First-principles data

Compound, Symmetry, System, Functional, Remark, Result
diamond cubic Si, Fd-3m, "substitutional Mg atom, q = -2, defect density 1×10²⁰ cm⁻³, without phonon-carrier scattering", HSE06 (partly with r2SCAN force constants) + T-matrix and Boltzmann transport, the same calculation in r2SCAN missed its lab check on dopants that give free carriers, lattice thermal conductivity at 300 K (with only the defect's mass change) 172 W/(m K); lattice thermal conductivity at 300 K (with only the defect's force-constant change) 92.5 W/(m K)
wurtzite AlN, P63mc, "Ir on Al's site, charge +2, no free-carrier scattering, 1e20 defects/cm³, averaged over directions", PBEsol (partly with r2SCAN force constants) + T-matrix and Boltzmann transport, "the same calculation in r2SCAN missed its lab check on dopants that give free carriers; from a small supercell, whose images affect the defect strongly", lattice thermal conductivity at 300 K (with only the defect's mass change) 111 W/(m K)